Simulation summary

1. Si(100) (2×1) reconstructed surface with every dimer atom capped by one H, reaction Hacac → acac* + H* (by O-H scission, opening one of the surface's Si-Si bonds; Hacac = acetylacetone (enol)), 1.18 nm² supercell: rev-vdW-DF2//r2SCAN+rVV10 (remark: r2SCAN+rVV10 missed its lab check on barriers; the saddle may be that of another motion) surface reaction barrier starting from the adsorbed state 1.25 eV, apparent barrier (transition state vs. separated reactants) 0.89 eV